Crystal	Space group	Case	Functional	Remark	Mean electron mass [m_e]	measured
KTlZn2As2	P-3m1	-	vdW-DF-cx	doubtful: the gap is so narrow that the bands may be inverted	0.04	-
Al5PSb4	I-4	-	TASK	doubtful	0.33	-
La3Ta2N5O2	I4/mmm	-	EV93	-	0.19	-
C6H13ClN2	Cmc21	under an applied pressure of 2 GPa	HSE06+D3(BJ)	-	1.13	-
Zn2HfZrN4	P2/m	-	HISS+SOC	doubtful	0.52	-
Sc2SnTe	I-42d	-	HSE06	doubtful	1.24	-
CaSb2O4	I4/mmm	-	PBEsol	-	0.29	-
C18H10Se4	P-1	-	rVV10	-	0.64	-
CoTeBr	P3m1	-	r2SCAN	-	1.79	-
zinc blende carborundum	-	-	GLLB-SC	-	0.30	electron mass 0.31 m_e (zincblende)
benchrotrene (C9H6CrO3)	P21/m	under an applied pressure of 2 GPa	HSE06+D3	-	2.18	-
MnPbF6	P-1	lattice fixed to that of MnSnF6	HSE06	doubtful	1.25	-
wurtzite CdTe	P63mc	-	WC	-	0.06	CdTe (phase not stated): electron mass 0.096 m_e (at Γ)
brownmillerite C2A	-	under an applied pressure of 4 GPa	r2SCAN	-	0.50	-
triclinic disilver dimolybdate	-	+1% (100) biaxial strain	r2SCAN+rVV10	doubtful	2.06	-
LiRhSi2O6	R3	-	SOGGA	-	2.19	-
Mg2CdZnTe4	Cm	uniaxially strained by -1.5% along [001], zero transverse strain	PBEsol	-	0.13	-
carbon dioxide (CO2)	P42/mnm	under an applied pressure of 2 GPa	rev-vdW-DF2	-	0.81	-
SrMgO4	C2	+1.5% biaxial strain in the (100) plane	mBJ	doubtful	2.03	-
K2MnS2	Ibam	uniaxially strained by +1.5% along [100], zero transverse strain	PBEsol	-	3.87	-
scandium(III) phosphate (ScPO4)	P6222	lattice fixed to that of AlPO4	TASK	-	2.00	-
NaLi2Rh3O6	R-3	-	r2SCAN	-	0.83	-
C8H6Cl4	P-1	lattice fixed to that of C8H6Br4	rVV10	doubtful	3.10	-
Ga4B3As7	R3	-	MS0	-	0.31	-
WMo3S7Te	P3m1	-	r2SCAN+D3(BJ)	-	0.42	-
CdBH5	C2/c	-1% biaxial strain in the (001) plane	r2SCAN	-	0.59	-
BeCd3TeSe3	R3m	-	PBEsol	-	0.10	-
Ba2LaBiO6	R-3	-	HSE06	-	0.49	-
germanium carbide (GeC)	P3m1	under an applied pressure of 6 GPa	PBEsol	-	0.46	-
In2AlAs3	Cm	-	mBJ	-	0.09	-
CsPbI3	Cmcm	-	r2SCAN	doubtful	0.47	-
Mg3P2O8	Cmce	-	PBEsol	-	0.43	-